Ta4VCN4 (Cm), -1.5% uniaxial strain along [001] / r²SCAN / calculated band gap E_g 0.00 eV
Cd2SnZnO4 (Amm2), at 6 GPa / r2SCAN+rVV10 / calculated band gap E_g 0.29 eV
gallium(II) telluride (GaTe), nanosheet / PW91 / calculated band gap E_g 1.55 eV
rhombohedral MgZnGe2O6 (R3, #146) / PBE+D3(BJ) / calculated band gap E_g 2.63 eV
monoclinic Mo3ReS5Se3 (Pm, #6), +1.5% biaxial strain in the (001) plane, other dimensions held / r2SCAN+rVV10 / calculated band gap E_g 0.00 eV
orthorhombic KScZr2O6 (Amm2, #38), at 4 GPa / PBE / calculated band gap E_g 3.52 eV
HfSiC2 (P63mc) / HSE06@PBE / calculated band gap E_g 1.75 eV
trigonal CuVS2 (P-3m1, #164) / AM05 (remark: not the ground state) / calculated band gap E_g 0.00 eV
tetragonal Zn2SSe (P-4m2, #115), -0.8% biaxial strain in the (001) plane / PBE / calculated band gap E_g 1.67 eV
trigonal Sc2InN3 (P-3m1, #164), -1.2% biaxial strain in the (0001) plane / PBEsol / calculated band gap E_g 0.88 eV
trigonal Zn8S7Se (P3m1, #156), +2% uniaxial strain along [0001] / PBE0@PBE / calculated band gap E_g 3.48 eV
trigonal MgZnO2 (P3m1, #156), +1.6% uniaxial strain along [0001] / WC / calculated band gap E_g 1.58 eV [measured: Mg0.5Zn0.5O (alloy): band gap 4.5 eV (film, metastable solid solution)]
tetragonal BaCaTi2O6 (P4/mmm, #123), on the lattice of BaCaZr2O6 / HSE06+D3(BJ) / calculated band gap E_g 2.78 eV
tetragonal caesium sulfide (Cs2S) (P42/mnm, #136) / PBEsol+D3(BJ) / calculated band gap E_g 1.16 eV
SnSiO4 (P-6m2) / HSE06@PBE / calculated band gap E_g 4.48 eV
zinc-blende scandium mononitride (F-43m, #216), at 4.5 GPa / PBEsol / calculated band gap E_g 2.36 eV [measured: ScN (Fm-3m) at ambient pressure: band gap 0.9 eV]